DFT results

Compound; Space group; Method; Largest atomic magnetic moment [μB]; Magnetization [T]; Magnitude of the spin polarization at the Fermi level [%]
FeNiPt2; P4/mmm; r²SCAN; 3.48; 1.11; 52